rock-salt BaSe, (110) surface, 11.6 Å film
functional: MACE-MPA-0 (machine-learned potential)
E_surf: 0.6 J m⁻²

TiVFe2 (P4/mmm, No. 123), (110) surface, 8.1 Å film
functional: DFT-PBE
remark: doubtful: it includes the strain energy of another functional's geometry
E_surf: 2.3 J m⁻²

PtAs2 (C2/m, No. 12), (001) surface, 16.6 Å film
functional: DFT-PBEsol
E_surf: 0.8 J m⁻²

ordered Zr0.5Ti0.5Si (P2_1/m, No. 11), (010) surface, 5.5 Å film
functional: DFT-PBEsol
E_surf: 2.1 J m⁻²

ordered W0.25Mo0.75 (R-3m, No. 166), (0001) surface, 5.5 Å film
functional: DFT-PBE
E_surf: 3.2 J m⁻²

B20 PtAl (P213), (001) surface, 7.3 Å film
functional: MEAM (force field)
E_surf: 1.3 J m⁻²

Ti2TaAl3 (Pmmm, No. 47), (110) surface, 4.6 Å film
functional: MACE-MPA-0 (machine-learned potential)
E_surf: 1.7 J m⁻²

hexagonal close-packed Ru, (0001) surface, 8.6 Å film
functional: DFT-PBE
E_surf: 2.6 J m⁻²